Calculated properties

crystal, case, functional, remark, enthalpy change from the free reactants at 298 K [kJ mol⁻¹]
the reactant complex of the gas-phase oxidative addition RhCl(CO)2 + H2S → RhH(SH)Cl(CO)2, singlet, r2SCAN-D4//ωB97X-D3(BJ), not checked against measurements, -110.4
pre-reactive complex for the protonolysis reaction SiCl₃OH + H₂O → SiCl₂(OH)₂ + HCl in the gas phase, multiplicity: singlet, PBE0-D3(BJ)//ωB97X-D3(BJ), not checked against measurements, -31.4
pre-reaction complex of the gas-phase ligand exchange GaF₃ + SiH(CH₃)₃ → GaHF₂ + SiF(CH₃)₃, multiplicity: singlet, r2SCAN-D4//ωB97X-D3(BJ), not checked against measurements, -76.8
precursor complex of the gas-phase proton-transfer ligand exchange Ni(acac)2 + CH₃CH(CH₃)OH → Ni(CH₃CH(CH₃)O)(acac) + Hacac, "triplet; Hacac: acetylacetone (enol), acac: acetylacetonate", PW6B95-D3(BJ)//ωB97X-D3(BJ) (ωB97X-V for some structures), not checked against measurements; a ground state's spin is unsure, -58.7